Simulation summary

Task: estimate the CCSD(T)//ωB97X-D3(BJ) result for IrF$_6$ + HCl → IrClF$_5$ + HF (gas-phase protonolysis) (remark: the same calculation in ωB97M-V missed its lab check on activation energies; one step's saddle wasn't found in DFT; strong spin-orbit coupling is left out; its basis overbinds saddles with such heavy atoms, so the barrier is probably too low).
Answer: transition-state enthalpy at 298 K (relative to the separated reactants, quartet path, step 2 of 2) 113.3 kJ/mol

Task: estimate the ωB97M-V//ωB97X-D3(BJ) result for the gas-phase ligand exchange NiCp2 + Al(CH3)3 → Ni(CH3)Cp + Al(CH3)2Cp (remark: not checked against measurements; one step's saddle wasn't found in DFT).
Answer: ΔH$_{TS}$ (T = 298 K, triplet, step 1/2, rel. to separated reactants) 30.2 kJ/mol